Computed values

Calculations on AlGa2InO6 (Cm, #8) with mBJ (remark: doubtful) yield a directionally averaged hole effective mass (harmonic mean) of 4.707 m0.

Calculations on Sc2Ge2Te5 (P-3m1, #164) (+1% uniaxial strain parallel to [11-20]) with LDA yield a directionally averaged hole effective mass (harmonic mean) of 0.800 m0.

With mBJ, we obtain for ordered Sc0.5Al0.5N (R3m, #160) ((10-10) plane strained biaxially by +0.75%) (remark: doubtful: the k-points may have missed a band edge, or a crossing of bands) a directionally averaged hole effective mass (harmonic mean) of 2.507 m0.

With PBE, we obtain for an ultrathin sheet of AlCl3 (aluminum chloride) (remark: doubtful) a directionally averaged hole effective mass (harmonic mean) of 2.026 m0.

Calculations on Sn4SSe2Te (Pm) with rev-vdW-DF2 yield a directionally averaged hole effective mass (harmonic mean) of 0.260 m0.

Calculations on calcite-type magnesium carbonate (+3% equibiaxial strain in (11-20), other strain components zero) with PBE (remark: doubtful) yield a directionally averaged hole effective mass (harmonic mean) of 3.230 m0.

With LDA, we obtain for ScSb3Se3Te3 (Cm, #8) a directionally averaged hole effective mass (harmonic mean) of 0.186 m0.

With PBE, we obtain for KBiHf2O6 (Pmm2) (-1.5% uniaxial strain along [010]) (remark: doubtful) a directionally averaged hole effective mass (harmonic mean) of 1.751 m0.

With PBEsol, we obtain for Mg5Zn2O7 (Immm) a directionally averaged hole effective mass (harmonic mean) of 1.561 m0.

Calculations on AlB7N8 (Pmm2, #25) (at 3 GPa) with LDA yield a directionally averaged hole effective mass (harmonic mean) of 1.224 m0.

With PBE, we obtain for ordered Sn0.5Si0.5O2 (P21, #4) (uniaxial ε_[010] = +4.5%, ε⊥ = 0) (remark: doubtful) a directionally averaged hole effective mass (harmonic mean) of 4.059 m0.

Calculations on AuI (P42/ncm) with LDA (VWN) yield a directionally averaged hole effective mass (harmonic mean) of 0.464 m0.